First-principles data

[PET-OMat-S (machine-learned potential)] wurtzite Si₀.₅Ge₀.₅, (101̄0) surface, 16.9 Å film, hydrogen-capped: surface energy relative to the bulk and H2 molecules = 0.145 J/m²